DFT results

We ran r²SCAN on an Ir interstitial defect (Ir$_{\mathrm{i}}$) in monoclinic HfO$_2$ (μ$_{tot}$(q = +1) = 0 μB, μ$_{tot}$(q = 0) = 1 μB) (remark: one charge is never the lowest (negative U); the host also self-traps holes; such barriers missed their lab check, and real ones can be far lower) and found that its hole capture barrier E$_b$ (classical, CCD, initial charge state q = 0) is 1.14 eV.